Calculated properties

1. amorphous InGaZnO4 (cooled at 3 K/ps), 11 non-hydroxyl O atoms (those within 4 Å of the defect) at interstitial H (charge +1; as a hydroxyl; nearest metals Zn at 2.4 Å, Zn at 2.5 Å, In at 2.6 Å, Ga at 2.9 Å and In at 3.0 Å): r2SCAN meta-GGA (remark: not checked against measurements; a learned potential made the glass; includes a lasting rearrangement of the glass; without the cell's charged background, about 0.2 eV higher per unit of positive charge) mean initial-state O 1s binding-energy shift (relative to the same atoms without the defect) 0.15 eV